DFT results

reduced-density amorphous InGaZnO4 (ρ = 5.24 g cm⁻³), H atom (neighbours In at 1.79 Å (which has 5 O), In at 1.92 Å (4 O); nearest O at 2.35 and 2.37 Å) at interstitial H (charge -1; as H on metal; nearest metals In at 1.8 Å, In at 1.9 Å, Zn at 2.6 Å, Ga at 2.8 Å and In at 3.4 Å); r2SCAN (remark: such values missed their lab check, which had only other elements; a learned potential made the glass; usually not the lowest form at this charge; includes a lasting rearrangement of the glass); ²H NMR quadrupolar coupling parameter C_Q: 0.058 MHz; quadrupolar asymmetry parameter ηQ: 0.44